crystal  case  theory  Mg 2p3/2 core-level shift with respect to the substrate line [eV]
bare MgO(100) surface  surface Mg atom (bonded to 5 O, and to O of the adsorbate; level with the adsorbate-free surface's top heavy atom) beside intact adsorbed H2O, 0.71 nm⁻² coverage  PBEsol ΔSCF on r²SCAN+rVV10 geometries  0.59